DFT results

Hf2Mn [C2/m] by PET-OMat-S (machine-learned potential) -> ΔE_f 0.0 eV/atom